First-principles data

We ran HSE06 on LiCeGe (space group P6_3/mmc) (remark: doubtful: the run may have ended in a false, metastable or unconverged electronic or spin state) and found that its atomic volume is 21.3 Å³ per atom.
When ScGd3O (space group Pm-3m) (pressure: 3 GPa) is calculated with HSE06 (remark: not the ground state), the calculated band gap is 0.00 eV.